Computed values

At the HSE06 level, the (C<sub>Ge</sub>–C<sub>Ge</sub>) defect complex in germanium-I (net spin 1 μB at charge -1 and 0 μB at charge -2) (remark: the spin is unsure; the pair isn't bound at some charges; such energies were too low in their lab check) shows an E<sub>opt</sub> (vertical), electron photoionization to the conduction band from charge -2 of 0.27 eV, a vertical emission energy for radiative capture of a hole by the defect in charge state -2 of 0.52 eV and a vertical hole photoionization energy of the defect in charge state -1 of 0.78 eV.

At the r2SCAN level, an O atom (bonded to 1 In, 1 Ga and 1 Zn; 3.35 Å from the defect) at an O vacancy with one H 2.5 Å away (charge -1; as H on metal; the missing O was bonded to 2 In and 2 Zn; the metals nearest to the vacant site are In at 1.7 Å, Zn at 1.8 Å, In at 2.1 Å, Zn at 2.3 Å and Ga at 3.4 Å) in InGaZnO<sub>4</sub> (amorphous, low density, 5.24 g/cm³) (remark: such values missed their lab check; a learned potential made the glass; it may ionize in a larger cell; metals trap two of the electrons, and in HSE06 such forms are almost never as stable as charge +1; the sign means little, as η is near 1) shows a C_Q(¹⁷O) of -3.19 MHz and a η (EFG) of 0.96.

According to binary-encounter-Bethe (BEB) theory on G0W0 levels//ωB97X-D3(BJ), gaseous Ga(vinyl)3 (name: trivinylgallium) (remark: not checked against measurements) has an energy of the electron-impact ionisation cross-section maximum of 72 eV.

According to r2SCAN, the point defect Ti<sub>Al</sub> in ordered Ga<sub>0.875</sub>Al<sub>0.125</sub>As (space group F-43m) (an ordered alloy) has a Bader charge of the Ti atom in charge state +1 of 1.55 e, a Bader charge of the Ti atom in charge state 0 of 1.46 e and a Bader charge of the Ti atom in charge state -1 of 1.29 e.

According to rev-vdW-DF2, the band of the bend of OH bonded to three La (mixed with the bend of OH bonded to Hf and two La; the 2nd highest in wavenumber of 3 such; 2 modes per cell) at the reacting site after the step O-H* + HfCl4 → O-HfCl3* + HCl on hydroxylated (0001) face of La<sub>2</sub>O<sub>3</sub> in the hexagonal phase with an areal density of 10.0 OH per nm² (1.2 nm² cell) (remark: not checked against measurements; one of several forms of this termination; the product may have lower forms) has an integrated IR absorption intensity per cell, polarised along the surface normal of 47 km/mol.

At the HSE06 level, the point defect Pd<sub>Al</sub> in wurtzite aluminium nitride (charge -1, spin 1, about Cs symmetry, nucleus: Al with 4 N at 1.81 to 1.90 Å, 3.16 Å from the atom with the most spin, mean of 2 alike) (remark: the isotropic part lacks core polarization) shows an isotropic hyperfine parameter a for ²⁷Al of 2.34 MHz and a ²⁷Al dipolar hyperfine coupling b (A<sub>∥</sub> = a<sub>iso</sub> + 2b) of 0.61 MHz.

According to r2SCAN, a Zn atom (bonded to 4 O; 3.07 Å from the defect) at an O vacancy with one H 2.6 Å away (charge -1; as H on metal; the missing O was bonded to 3 In and 1 Zn; the metals nearest to the vacant site are Ga at 1.7 Å, In at 1.7 Å, In at 2.5 Å, In at 2.9 Å and Zn at 3.2 Å) in amorphous In-Ga-Zn-O (In:Ga:Zn = 4:1:1) (remark: such values missed their lab check; a learned potential made the glass; metals trap two of the electrons, and in HSE06 such forms are almost never as stable as charge +1) has a ⁶⁷Zn NQCC (C_Q) of -13.6 MHz and a η (EFG) of 0.58.

According to r2SCAN, NiSi2 (space group Fm-3m) (fluorite-type structure, in tension along [100], other stresses relaxed) has a Young's modulus E in the linear elastic regime of 89 GPa.

According to HSE06 ΔSCF on r2SCAN geometries, the point defect Cl<sub>O</sub> in monoclinic zirconium oxide (charge +3, on the O site with 3 Zr at 2.05 to 2.16 Å, atom: Cl with 2 O at 1.80 to 2.10 Å and 5 Zr at 2.50 to 3.30 Å, part of the defect) (remark: such values missed their lab check, which had only other elements; metastable, as the same atoms form a lower defect) has a Cl 2p XPS chemical shift vs. Cl on the O site (q = +1) of 2.50 eV.

At the PBEsol level, the band of the bend of OH bonded to Mo and Si (one mode per cell) at the reacting site before the step O-H* + O-MoOCl3* → (O)2MoOCl2* + HCl (earlier: MoOCl4 binds at O-H and loses Cl as HCl) on a-SiO<sub>2</sub> with 4.1 surface OH sites per nm² (1.5 nm² cell) (remark: not checked against measurements; one small patch, and a learned potential made the glass) shows an integrated IR absorption intensity per cell, polarised along the surface normal of 32 km/mol.

At the RPBE//rev-vdW-DF2 level, H<sub>2</sub>(ads) → 2 H(ads) on acac-covered Ru(10-15) (2.4 ligands nm⁻²) (1.69 nm² cell, acac: acetylacetonate) (remark: not checked against measurements; it may split as it lands) shows a reaction energy at infinite separation of the adsorbed species of -0.74 eV.

At the LC-ωPBE-D3(BJ)/SMD//B3LYP-D4 level, the aqueous cleavage of the Si-O bond of Si(OH)3-OSiH3 (a cluster model of SiO2) by H3PO4 (2 further explicit waters, etchant at 1 mol/L, associative path) (remark: this method missed its lab check) shows a Gibbs free energy barrier at 25 °C (largest rise from the reactants or any preceding minimum) of 60.7 kJ/mol and a log10 of the Eyring rate constant per bond (s⁻¹) at 25 °C and 1 M etchant of 2.2.

At the harmonic transition-state theory on r2SCAN+rVV10//rev-vdW-DF2 level, the elementary step Me-amd* + O* → CH<sub>3</sub>NC(CH<sub>3</sub>)NCH<sub>2</sub>* + OH* on the Cu(111) surface (Me-amd: N,N'-dimethylacetamidinate) (remark: the same calculation in rev-vdW-DF2 missed its lab check on barriers) shows a log₁₀(k<sub>1</sub>/s⁻¹), forward step, per site with θ = 1 for each adsorbed reactant, T = 200 °C of 3.3, a log₁₀(k<sub>1</sub>/s⁻¹), forward step, per site with θ = 1 for each adsorbed reactant, T = 300 °C of 4.9, a log₁₀(k<sub>1</sub>/s⁻¹), forward step, per site with θ = 1 for each adsorbed reactant, T = 400 °C of 6.0 and a log10 of the reverse rate constant in s⁻¹ at 300 °C, per site at unit coverages of 4.2.

At the vdW-DF2 level, the NH<sub>2</sub> adsorption complex on clean Re(0001) (coverage 0.95 per nm², intact) shows a shortest adsorbate–surface N–Re distance of 2.21 Å.

At the r2SCAN+rVV10 level, antipolar orthorhombic (Pbca) ZrO2 with Ba on 3.12% of the cation sites and Ta on 6.25% of the cation sites (stress-free, one quasi-random Zr29Ta2BaO64 cell) shows an effective coordination number of O of 3.3 and a mean O bond length of 2.141 Å.

At the PBEsol level, the band of the Al-O stretch of O bonded to three Al and Hf (mixed with the Hf-O stretch of O bonded to Al and Hf; symmetric Hf-O stretch of O bonded to three Al and Hf; one mode per cell) at the reacting site after the step HfCl3* → HfCl2* + Cl* (earlier: HfCl4 dissociates at its bond to Cl) on adsorbate-free α-Al<sub>2</sub>O<sub>3</sub>(0001) (1.4 nm² cell) (remark: not checked against measurements; other bonds also changed, which the equation doesn't show; the product may have lower forms) shows an integrated IR absorption intensity per cell, polarised along the surface normal of 15 km/mol.

According to HISS, B on N's site in BN (space group F-43m) (net spin 1 μB at charge -1 and 0 μB at charge -2) (remark: such values missed their lab check) has a vertical optical emission energy, conduction band to defect, charge -1 before capture of 1.46 eV, an E<sub>opt</sub> (vertical), electron photoionization to the conduction band from charge -2 of 3.13 eV, a vertical emission energy for radiative capture of a hole by the defect in charge state -2 of 3.52 eV and a vertical hole photoionization energy of the defect in charge state -1 of 5.19 eV.

At the r2SCAN on r2SCAN+rVV10 geometries level, a surface Hf atom (bonded to 6 O, and to N of the adsorbate; 3.0 Å below the adsorbate-free surface's top heavy atom) beside the adsorbed product of the step O-Hf(NMe2)3* + H2O → O-Hf(NMe2)2(OH)* + HNMe2 (earlier: Hf(NMe2)4 binds at O-H and loses NMe2 as HNMe2) on amorphous HfO<sub>2</sub> surface with OH at an areal density of 6.7 nm⁻² (coverage 0.84 per nm²) (remark: one small patch, and a learned potential made the glass; the product may have lower forms) shows a Bader atomic charge q(Hf) in the electronic ground state of 2.66 e and a final-state Bader charge of Hf, including the core-hole charge of 2.79 e.

At the r2SCAN level, a Ga atom (bonded to 4 O; 3.94 Å from the defect) at interstitial H (charge -1; as a hydroxyl; nearest metals Zn at 2.2 Å, Zn at 2.4 Å, Ga at 2.5 Å, Ga at 3.0 Å and Ga at 3.0 Å) in amorphous gallium zinc oxide with an atomic Ga:Zn ratio of 1:1 (remark: such values missed their lab check; a learned potential made the glass; metals trap two of the electrons; includes a lasting rearrangement of the glass) shows a ⁷¹Ga quadrupolar coupling constant C_Q of 9.8 MHz and a η (EFG) of 0.47.

At the r2SCAN level, the (H<sub>i</sub>–Sc<sub>Hf</sub>) defect complex in ordered Hf<sub>0.5</sub>Zr<sub>0.5</sub>O<sub>2</sub> (space group Pc) (polar orthorhombic phase, Hf and Zr in alternate (001) planes, charge 0) shows a net Bader charge of one oxygen atom located 4.7 Å from the centre of the defect of -1.34 e and a net Bader charge of one oxygen atom located 5.0 Å from the centre of the defect of -1.33 e.

According to PBEsol on rescaled r2SCAN geometries, an additional Cl atom in a-Ti<sub>37</sub>Al<sub>27</sub>C<sub>36</sub> (mean over cells, without zero-point energy) (remark: not checked against measurements; a site's energy may be too low, if the glass itself settled; a most stable site has a host atom moved to another place, and a lower one may have been missed; the glass itself settled at a site, which makes this unsure; a learned potential made the glass) has a solution energy E<sub>sol</sub> at the lowest-energy site (per atom, referenced to Cl<sub>2</sub> gas) of -0.93 eV.

At the r2SCAN+rVV10 level, the reaction Ni(NH3)* + 2 F* → Ni vacancy + NiF2(NH3)(g) at a top Ni atom (originally bonded to 5 F) on NiF<sub>2</sub> (110) (1.20 nm² cell) (remark: not checked against measurements) shows an energy required for desorption of the etch product of 6.18 eV.

According to optB88-vdW on rev-vdW-DF2 geometries, an ordered monolayer of the sulfonic acid C12H26O3S (R-SO3H → RSO3* + H*, R = dodecyl, H* on a surface anion) on bare tetragonal SrTiO3(001), TiO2-ended (4.95 molecules per nm², 3 per cell) (remark: this kind of calculation missed its lab check; such changes were mostly too negative) has a WF shift vs. uncoated substrate (flat-band vacuum-level step) of -0.21 eV.

At the HSE06 level, La on Zr's site next to interstitial H in ZrSiO4 (space group I41/amd) (charge +2, spin 1, about C1 symmetry, nucleus: La with 8 O at 2.32 to 2.48 Å and 1 H at 2.67 Å, part of the defect, 4.73 Å from the atom with the most spin) (remark: the defect's images may have set the spin's place; the isotropic part lacks core polarization) shows a smallest-magnitude principal value of the HFC tensor A(¹³⁹La) of 9.82 MHz, an intermediate-magnitude principal value of the HFC tensor A(¹³⁹La) of 17.4 MHz and a ¹³⁹La A-tensor principal component (largest in magnitude) of 36.9 MHz.

At the r2SCAN+rVV10 on rescaled r2SCAN geometries level, interstitial Cl in Ni2Al3 (space group P-3m1) (most stable site, Cl taken from HCl with release of H2) (remark: not checked against measurements; the lowest interstitial has a host atom off its site, which may take a high barrier to reach; in the undisturbed crystal it would dissolve less, bind to vacancies much more strongly and perhaps move faster) shows an E<sub>sol</sub> (no ZPE) of 2.77 eV and an E<sub>sol</sub> incl. r2SCAN ZPE of 2.76 eV.

According to HSE06, the point defect Cr<sub>Al</sub> in luzonite Ga<sub>0.75</sub>Al<sub>0.25</sub>As (space group P-43m) (an ordered alloy) (remark: this method missed its lab check on levels) has a PL FWHM (300 K, electron capture, initial charge 0) of 0.22 eV.

According to r2SCAN+rVV10 with HSE06 band edges, the point defect Au<sub>i</sub> in alpha-germanium monotelluride (space group R3m) (with chemical potentials relative to the elements of 0 eV for Au) (remark: a lower state may be missing; not checked against measurements) has an energy of formation for net charge -1 with the electron chemical potential at the VBM of 2.03 eV.

At the r2SCAN ΔSCF on HSE06 geometries level, an O atom (bonded to 1 Si at 1.65 Å and 2 In at 2.15 to 2.18 Å; 3.9 Å from the defect's centre; 1.5 Å into the amorphous SiO2 from the interface) at an O vacancy with added H (charge +3; 1.8 Å into the amorphous InGaZnO4 from the interface) in a stack of all-amorphous SiO<sub>2</sub>-on-InGaZnO<sub>4</sub> stack (remark: atoms' shifts narrowly missed their lab check; one small model of the interface; includes a wider rearrangement of the stack; atoms move off their sites; the passivant doesn't stay bonded at the defect; a lower structure may be missing) shows an O 1s chemical shift relative to the same atom in the absence of the defect of 1.13 eV.

At the r2SCAN level, Si-doped GaSb (F-43m, 2.7×10²⁰ cm⁻³, 1.56% of Ga sites substituted) (periodic array of neutral dopants, at the undoped r2SCAN+rVV10 lattice, no spin-orbit coupling) (remark: the same calculation in HSE06 missed its lab check; the sampled k-points may miss some valleys) shows a Fermi energy measured from the top of the valence band of 0.909 eV, an upward shift of the absorption onset energy of 0.434 eV, a conduction-electron optical mass m<sub>opt</sub> of 0.158 mₑ and an intraband plasma frequency of 1.55 eV.

At the LAK on r2SCAN geometries level, an O atom (neighbours Ga at 1.83 Å (which has 4 O), Zn at 1.95 Å (4 O), Zn at 1.98 Å (4 O); 2.85 Å from the defect) at an O vacancy with one H 3.9 Å away (charge -1; as H on metal; the missing O was bonded to 1 In, 2 Ga and 1 Zn; the metals nearest to the vacant site are Zn at 1.5 Å, Ga at 1.8 Å, Ga at 2.1 Å, Zn at 2.6 Å and In at 3.6 Å) in amorphous In-Ga-Zn oxide (In:Ga:Zn = 2:3:1) (remark: such values missed their lab check; a learned potential made the glass; metals trap two of the electrons, and in HSE06 such forms are almost never as stable as charge +1) shows a C_Q(¹⁷O) of 4.86 MHz and a η (EFG) of 0.24.

According to r2SCAN+rVV10 on rev-vdW-DF2 geometries, an ordered monolayer of the carboxylic acid C13H26O2 (R-COOH → RCOO* + H*, R = dodecyl, H* on a surface anion) on clean RuO<sub>2</sub>(110) (3.4 molecules per nm², 2 per cell) (remark: not checked against measurements; r2SCAN+rVV10's magnetism here may be an artefact) has a Φ<sub>bare</sub> of 5.61 eV.

At the LDA on r2SCAN+rVV10 geometries level, a metal-ferroelectric-metal stack of (111)-oriented Pca2_1 Hf<sub>0.5</sub>Zr<sub>0.5</sub>O<sub>2</sub> and Ir(111) electrodes at zero bias (6 cation planes thick, ordered alloy, fcc Ir strained to fit the film, abrupt single-domain model, polarization counted from cubic fluorite, with 1/2 O added and 1/2 H added for each outermost cation at its top interface, at the top electrode) (remark: the same calculation in r2SCAN+rVV10 missed its lab check; includes any change in the interface's bonding) shows a change in electron Schottky barrier height on polarization reversal (P away from minus toward the electrode) of -0.31 eV.